Computed values

## SiO<sub>2</sub>(101) (α-cristobalite, 4.9 single silanols/nm²), band of the Si-O stretch of OH bonded to Si (2 modes per cell) at the reacting site after the step O-HfI3* + NH3 → O-HfI2(NH2)* + HI (earlier: HfI4 binds at O-H and loses I as HI), 1.6 nm² per periodic cell
rev-vdW-DF2 results
remark: such values missed their lab check in r2SCAN+rVV10; the product may have lower forms
intensity-weighted band centre (harmonic): 942 1/cm

## clean (0001) surface of ruthenium, band of the bend of CH bonded to two C and Ru (the 5th highest in wavenumber of 6 such; one mode per cell) at the reacting site before the step C5H5* → C5H4* + H* (earlier: Cp is adsorbed alone), 1.0 nm² per periodic cell
rev-vdW-DF2 results
remark: such values missed their lab check in r2SCAN+rVV10
harmonic frequency: 862 1/cm

## clean (110) surface of molybdenum, band of the antisymmetric stretch of H bonded to Mo and Si (mixed with the symmetric stretch of H bonded to Mo and Si; one mode per cell) at the reacting site after the step SiH3* → SiH2* + H* (earlier: SiH4 dissociates at its bond to H), 1.1 nm² per periodic cell
GGA-PBEsol results
remark: such values missed their lab check in r2SCAN+rVV10; the product may have lower forms
harmonic frequency: 990 1/cm

## Si(110) slab with H atoms on the remaining surface sites, band of the Si-H stretch of SiH bonded to three Si (4 modes per cell) beside the reacting site before the step SnCl4(g) → SnCl3* + Cl* (at two bonded surface atoms (bare Si and bare Si)), 1.3 nm² per periodic cell
rev-vdW-DF2 results
intensity-weighted band centre (harmonic): 2064 1/cm

## hydroxylated (-111)-oriented monoclinic HfO<sub>2</sub> surface with 2.3 × 10¹⁴ terminal and 2.3 × 10¹⁴ bridging OH per cm², band of the antisymmetric N-C stretch of CH3 bonded to N (one mode per cell) at the reacting site after the step O-H* + SiMe2(NMe2)2 → O-SiMe2(NMe2)* + HNMe2, 1.3 nm² per periodic cell
r2SCAN+rVV10 results
remark: such values missed their lab check in r2SCAN+rVV10; the product may have lower forms
harmonic frequency: 1034 1/cm

## amorphous InGaZnO4 with 6.9 OH per nm², band of the Ga-O stretch of OH bonded to Ga (one mode per cell) at the reacting site after the step O-Si(SiCl3)Cl2* + H2O → O-Si(SiCl3)Cl(OH)* + HCl (earlier: Si2Cl6 binds at O-H and loses Cl as HCl; SiCl3 = trichlorosilyl), 1.2 nm² cell
r2SCAN+rVV10 results
remark: such values missed their lab check in r2SCAN+rVV10; one small patch, and a learned potential made the glass; the product may have lower forms
harmonic frequency: 598 1/cm

## hydroxylated m-ZrO<sub>2</sub>(001) surface at a bridging OH coverage of 7.5 nm⁻², band of the bend of OH bonded to two Zr (the 3rd highest in wavenumber of 3 such; 2 modes per cell) at the reacting site before the step O-H* + HfCl4 → O-HfCl3* + HCl, 1.1 nm² per periodic cell
rev-vdW-DF2 results
remark: such values missed their lab check in r2SCAN+rVV10; less sure, as it couples to atoms that were held
intensity-weighted band centre (harmonic): 577 1/cm

## β-Si<sub>3</sub>N<sub>4</sub>(10-10) with NH<sub>2</sub> and NH coverages of 4.5 and 4.5 nm⁻², band of the Si-N stretch of NH2 bonded to Si (2 modes per cell) at the reacting site before the step N-H* + SiMe3(NMe2) → N-SiMe3* + HNMe2, 1.3 nm² per periodic cell
HSE06-D3(BJ) results
remark: such values missed their lab check in r2SCAN+rVV10
intensity-weighted band centre (harmonic): 850 1/cm

## clean (111) surface of iridium, band of the Ir-C stretch of CH3 bonded to Ir (one mode per cell) at the reacting site after the step Pt(MeCp)Me3 → Pt(MeCp)Me2* + Me*, 1.0 nm² per periodic cell
r2SCAN+rVV10 results
remark: such values missed their lab check in r2SCAN+rVV10; other bonds also changed, which the equation doesn't show; the product may have lower forms
harmonic frequency: 514 1/cm
ν̃_harm with H replaced by ²H: 475 1/cm

## (2×1)-reconstructed Ge(100) surface with each dimer capped by one SH and one H and all SH on the same side of the row, band of the S-H stretch of weakly hydrogen-bonded SH bonded to Ge (3 modes per cell), 1.3 nm² per periodic cell
GGA-PBEsol results
intensity-weighted band centre (harmonic): 2457 1/cm

## 4H-SiC (P6<sub>3</sub>mc), point defect Mg<sub>Si</sub>, 4H polytype, charge -1, nearly C3v symmetry, local vibrational mode: the 3rd highest of 4, mostly of atoms other than the defect's Mg, in a phonon gap
r²SCAN results
remark: its lab check passed, but had no case like this
harmonic vibrational frequency: 683 1/cm
harmonic mode frequency ω (96-site supercell, Brillouin zone sampled at one point): 709 1/cm
harmonic vibrational wavenumber after ²⁴Mg → ²⁶Mg substitution of the defect Mg atom: 682 1/cm
harmonic frequency with ¹³C replacing one ¹²C atom 2.09 Å from the defect's Mg: 668 1/cm

## ZnO, F<sub>O</sub>–Na<sub>Zn</sub> pair, charge 0, Cs symmetry, local vibrational mode: the 2nd highest of 2, in a phonon gap
HSE06 at r2SCAN's lattice results
remark: its lab check passed, but had no case like this
harmonic vibrational frequency: 290 1/cm

## sinoite (Si<sub>2</sub>N<sub>2</sub>O), B<sub>Si</sub>–O<sub>N</sub> pair, charge 0, C1 symmetry, local vibrational mode: the highest of 2, mainly a stretch of O-B
PBEsol at r2SCAN's lattice results
remark: its lab check passed, but had no case like this; may lie within the host's longitudinal optical band
harmonic vibrational frequency: 1231 1/cm